Calculated properties

reaction Al(CH3)3* → Al(CH3)2* + CH3* on Al/Ni-terminated NiAl(110) precovered with 3.7 (Cp) per nm², 1.64 nm² cell; r2SCAN+rVV10//rev-vdW-DF2 (remark: the same calculation in rev-vdW-DF2 missed its lab check on clean surfaces' barriers; it may split as it lands; the barrier may be too high, as the path starts above the reactants' lowest state; the saddle has no imaginary mode on a rigid slab; the saddle is mainly another motion than the bond's breaking); reaction barrier measured from the adsorbed reactant: 1.33 eV
N<sub>2</sub> over a complete fcc-hollow H adlayer on Ru(0001), coverage 0.99 per nm², intact; r2SCAN+rVV10; net Bader charge of the adsorbate: -0.01 e; change in work function on adsorption (ΔΦ): -0.02 eV
gas-phase dissociative ionization e⁻ + C5Me5 → C10H14 (SMILES C=C1C(C)=C(C)C(C)=C1C) + H⁺ + 2 e⁻, parent molecule: pentamethylcyclopentadienyl radical; r2SCAN-D4//ωB97X-D3(BJ) (remark: not checked against measurements); thermodynamic threshold (T = 0 K): 15.92 eV
amorphous In-Ga-Zn oxide (In:Ga:Zn = 5:1:3), Zn atom (bonded to 4 O; 3.84 Å from the defect) at an O vacancy (charge 0; the missing O was bonded to 2 In and 2 Zn; nearest metals Zn at 1.7 Å, Zn at 1.8 Å, In at 2.4 Å, In at 2.7 Å and Zn at 2.7 Å); LAK on r2SCAN geometries (remark: such values missed their lab check; a learned potential made the glass); ⁶⁷Zn NQCC (C_Q): -30.3 MHz
MgO (Fm-3m), Ga on Mg's site, charge +1; DFT-r2SCAN (remark: such values missed their lab check, which had only other elements; the frozen core may make Mg's shifts 10 to 20% too large); ΔE<sub>B</sub>(Mg 2p) relative to the perfect crystal (initial state, mean of 9 atoms 3.0 Å from the defect centre): 0.41 eV; ΔE<sub>B</sub>(Mg 2p) relative to the perfect crystal (initial state, mean of 2 atoms 4.2 Å from the defect centre): 0.45 eV
fragmentation of gaseous MoF<sub>5</sub>(NH<sub>2</sub>) into MoF<sub>5</sub> and NH<sub>2</sub>⁻ upon electron capture; CCSD(T)//ωB97X-D3(BJ) (remark: not checked against measurements; some of this molecule's thresholds have a large triples correction); thermodynamic threshold (T = 0 K): 1.56 eV
AlCl<sub>2</sub>(ads) → AlCl(ads) + Cl(ads) on the Mo(321) surface; rev-vdW-DF2 (remark: this method missed its lab check); reaction barrier measured from the adsorbed reactant: 0.12 eV
gaseous BCl3(OH2), name: aquatrichloroboron; binary-encounter-Bethe (BEB) theory on Hartree-Fock orbitals with an ωB97M-V threshold (remark: not checked against measurements); electron-impact ionization rate constant (Maxwellian EEDF, T<sub>e</sub> = 2 eV): 2.2e-16 m³/s; electron-impact ionization rate constant (Maxwellian EEDF, T<sub>e</sub> = 3 eV): 2.1e-15 m³/s; electron-impact ionization rate constant (Maxwellian EEDF, T<sub>e</sub> = 5 eV): 1.6e-14 m³/s; electron-impact ionization rate constant (Maxwellian EEDF, T<sub>e</sub> = 10 eV): 8.8e-14 m³/s
gas-phase reaction S(NEtMe)2 → S(NEtMe) + NEtMe; a collision-limit estimate on ωB97M(2)//PBE0-D3(BJ) (remark: not checked against measurements); upper-limit estimate of log10(k<sub>∞</sub> / s⁻¹) at T = 200 °C: -1.9; upper-limit estimate of log10(k<sub>∞</sub> / s⁻¹) at T = 300 °C: 2.0; upper-limit estimate of log10(k<sub>∞</sub> / s⁻¹) at T = 400 °C: 4.7
InGaZnO<sub>4</sub> (amorphous, low density, 4.75 g/cm³), Ga atom (bonded to 4 O; 2.81 Å from the defect) at interstitial H (charge -1; as H on metal; nearest metals Ga at 1.6 Å, Ga at 2.0 Å, Ga at 2.8 Å, Zn at 3.3 Å and In at 3.4 Å); DFT-r2SCAN (remark: not checked against measurements; a learned potential made the glass; usually not the lowest form at this charge; without the cell's charged background, about 0.2 eV higher per unit of positive charge; with the core hole its sign may differ); initial-state Ga 1s core-level binding energy shift relative to the Ga average in the defect-free film: 0.09 eV; initial-state chemical shift of the Ga 1s XPS binding energy from the same atom's defect-free value: -0.02 eV
trisilylamine adsorbed on a free monolayer of MoS2, with one top S in 16 missing, coverage 0.72 per nm², intact; HSE06-D3//r2SCAN+rVV10 (remark: not checked against measurements); adsorption energy (negative if bound): -0.84 eV
the gas-phase dissociation SiCl2(NEt2)⁻ → SiCl2⁻ + NEt2; ωB97M-V//ωB97X-D3(BJ) (remark: not checked against measurements); dissociation energy at 0 K: 3.41 eV
CF2 adsorbed on Si(110), with one H on each top Si atom, coverage 0.80 per nm², intact; HSE06-D3//r2SCAN+rVV10 (remark: not checked against measurements; at best metastable, as a reacted form is lower in r2SCAN+rVV10; a bond of the surface opens); adsorption energy (negative if bound): -0.16 eV
amorphous indium gallium zinc oxide with an atomic ratio of In:Ga:Zn = 2:1:1, In atom (bonded to 6 O; 2.98 Å from the defect) at interstitial H (charge +1; as a hydroxyl; nearest metals Zn at 2.5 Å, Ga at 2.5 Å, In at 2.6 Å, Ga at 2.7 Å and In at 2.8 Å); DFT-r2SCAN (remark: not checked against measurements; a learned potential made the glass; without the cell's charged background, about 0.2 eV higher per unit of positive charge; with the core hole its sign may differ); initial-state In 1s core-level binding energy shift relative to the In average in the defect-free film: 0.07 eV; initial-state chemical shift of the In 1s XPS binding energy from the same atom's defect-free value: -0.12 eV
NH3 adsorbed on bare Ge(100), with buckled dimers (p(2×2)), coverage 0.78 per nm², intact; r2SCAN+rVV10; net Bader charge of the adsorbate: 0.15 e; E<sub>vac</sub>(after adsorption) − E<sub>vac</sub>(before adsorption): -0.72 eV
α-tin(II) oxide, O vacancy defect, charge 0, atom: Sn with 3 O at 2.23 to 2.26 Å, 2.2 Å from the defect; HSE06 ΔSCF on r2SCAN geometries (remark: such values missed their lab check, which had only other elements); Sn 3d XPS chemical shift relative to the defect-free host: -0.45 eV
the gas-phase dissociative ionization e⁻ + Pt(CO) → Pt + CO⁺ + 2 e⁻; PBE0-D3(BJ)//ωB97X-D3(BJ) (remark: not checked against measurements; includes a large, rough spin-orbit shift; a ground state's spin is unsure); thermodynamic threshold (T = 0 K): 16.94 eV
one NH3 molecule on free-standing graphene with a six-atom hole (one ring); rev-vdW-DF2 on r2SCAN+rVV10 geometries (remark: r2SCAN+rVV10 missed its lab check on the few such cases measured; one such state, which may not be the lowest); energy relative to the free gas (dissociated and chemisorbed): -8.45 eV
monoclinic HfO2 (P21/c), Ru on Hf's site, charge -3, spin 1/2, about C1 symmetry, nucleus: Ru with 4 O at 2.02 to 2.13 Å and 1 Hf at 2.67 Å, part of the defect and with the most spin; DFT-HSE06 (remark: transition-metal guests' couplings missed their lab check; this charge is never the stable one; the orbital term is left out, and may be large); ¹⁰¹Ru Fermi-contact hyperfine parameter: -159 MHz; ¹⁰¹Ru anisotropic hyperfine constant b (A∥ = a + 2b): -24.2 MHz
alpha-aluminum(III) oxide (R-3c), complex of C on the Al site and the H interstitial, charge -1, spin 1/2, about C1 symmetry, nucleus: O with 1 C at 1.42 Å and 3 Al at 1.93 to 2.02 Å, 1.42 Å from the atom with the most spin; DFT-HSE06 (remark: this charge is never the stable one); ¹⁷O hyperfine coupling (A<sub>xx</sub> + A<sub>yy</sub> + A<sub>zz</sub>)/3: -24.7 MHz; anisotropic ¹⁷O hyperfine coupling constant b (A∥ = a + 2b): -11.5 MHz; oxygen-17 quadrupole coupling constant (QCC): -7.77 MHz; η<sub>EFG</sub>: 0.38; spin density integrated over the atom's Voronoi cell: 0.060 electrons; s-projected spin magnetization within the atom's PAW sphere: 0.003 electrons
amorphous Si3N4 with 4.3 NH2 and 4.3 NH per nm², reaction N-H* + MoCl5 → N-MoCl4* + HCl at a full inhibitor layer of butanoic acid (bound by nPrCOOH + NH2* → C4H7O2* + NH3; 4.3 per nm²), less one molecule per cell,, 1.16 nm² cell, gas at 10 Pa; transition-state theory on rev-vdW-DF2//r2SCAN+rVV10 (remark: not checked against measurements; from a constrained structure, not a true saddle; its edge-sharing tetrahedra may be unusually reactive; one patch of a glass that a learned potential made; the slab has a lower form; the true top may be higher; with estimated vibrations); Arrhenius activation energy referenced to the adsorbed state at 400 °C: 1.32 eV; lg(k/s⁻¹) for the reaction starting from the adsorbed state, 400 °C: 3.3; log10 of the reaction probability at 400 °C: -9.8
gas-phase reaction GeH2Cl2 → GeH2Cl + Cl; ωB97M-V//PBE0-D3(BJ); bond dissociation enthalpy at 298 K: 396.5 kJ mol⁻¹; free energy change ΔG for the reaction at 298 K, 1 bar: 355 kJ mol⁻¹; free energy change ΔG for the reaction at 500 K, 1 bar: 326 kJ mol⁻¹; free energy change ΔG for the reaction at 700 K, 1 bar: 298 kJ mol⁻¹
amorphous indium gallium zinc oxide with an atomic ratio of In:Ga:Zn = 3:1:2, O atom (bonded to 3 In; 3.31 Å from the defect) at interstitial H (charge -1; as a hydroxyl; nearest metals Ga at 2.5 Å, In at 2.8 Å, Zn at 2.8 Å, Zn at 3.2 Å and Ga at 3.3 Å); HSE06 on r2SCAN geometries (remark: such values missed their lab check; a learned potential made the glass; it may ionize in a larger cell; metals trap two of the electrons, and in HSE06 such forms are almost never as stable as charge +1); NQCC C_Q for ¹⁷O: 4.59 MHz
bare (110) surface of GaAs, etch step HF(g) → F (on 1 Ga) + H (on 1 As) (HF splitting its H-F bond, starting over Ga and As), 1.35 nm² cell; r2SCAN+rVV10; scissile F–H bond length in the transition structure: 1.33 Å; lower limit on the imaginary-mode frequency ν<sub>i</sub> at the saddle point: 805 cm-1
Cl solute at the 52.2° asymmetric (3 -4 0)/(2 -11 10) boundary, Σ75, in FCC Cu, lowest arrangement found, 8.34 solute atoms per nm²; DFT-r2SCAN (remark: not checked against measurements; the solute changed the boundary's structure); segregation energy per solute, mean, from its most favourable site in bulk Cu (negative if bound): -2.34 eV
orthorhombic copper(II) sulphide (Cmcm), r2SCAN structure, axes a < b < c; DFT-HSE06; ⟨v<sub>F</sub>⟩: 6.27 ×10⁵ m/s
gas-phase dissociative ionization e⁻ + TaCl4(NEt2) → TaCl3(NEt2) + Cl⁺ + 2 e⁻; r2SCAN-D4//ωB97X-D3(BJ) (remark: not checked against measurements); thermodynamic threshold (T = 0 K): 16.91 eV
BN* → B* + N* on Al-terminated Al<sub>3</sub>Ti(110); optB88-vdW//rev-vdW-DF2 (remark: the same calculation in rev-vdW-DF2 missed its lab check); reaction barrier measured from the adsorbed reactant: 1.14 eV
gaseous WO2(OH)2⁺, doublet, cation of: dihydroxodioxotungsten; ωB97X-D3(BJ); energy of zero-point vibrations: 0.867 eV; harmonic wavenumber of the lowest-frequency vibration: 211 cm-1; highest harmonic frequency ω<sub>max</sub>: 3830 cm-1
the aqueous cleavage of the In-O bond of In(OH)2(H2O)-OSn(OH)3 (a cluster model of an oxide of In, Ga, Zn or Sn, such as IGZO or ITO) by OH⁻, 3 further explicit waters, etchant at 1 mol/L, hydrolysis; ωB97M-V/C-PCM//B3LYP-D4 (remark: this method missed its lab check; includes the metal's uptake of water; the metal may hold too few waters; forms with a further bridge, which can be much lower, were left out); ΔG(separated reactants → reactant complex) at 25 °C: -153.9 kJ mol⁻¹; ΔG(separated reactants → TS) at 25 °C for In–O rupture: -107.0 kJ mol⁻¹; Gibbs free energy of the product complex relative to the separated reactants at 25 °C: -113.1 kJ mol⁻¹
gaseous NbH, name: niobium monohydride; PBE0-D3(BJ)//ωB97X-D3(BJ) (remark: not checked against measurements; a ground state's spin is unsure); electron affinity E(optimized neutral) − E(optimized anion): 0.53 eV; anion vertical electron detachment energy (VEDE): 0.53 eV
disordered RuO2 layer on Ru(0001), with 3.8 OH per nm² (a model of ruthenium's native oxide), reaction O-H* + Hf(NMe2)4 → O-Hf(NMe2)3* + HNMe2 (Hf(NMe2)4 = tetrakis(dimethylamido)hafnium) at a full inhibitor layer of (dimethylamino)trimethylsilane (bound by SiMe3(NMe2) + H* → SiC3H9* + C2H7N; 2.5 per nm²), 1.57 nm² cell; optB88-vdW//r2SCAN+rVV10 (remark: not checked against measurements; a surface atom is drawn up, over an unknown barrier; its electronic state is in doubt; one patch of a glass that a learned potential made; the top may be a constrained point on the way into the layer); transition-state energy relative to the separated reactants: 0.14 eV; ΔE<sub>TS</sub>, inhibited minus uninhibited surface, each at its best site: 3.36 eV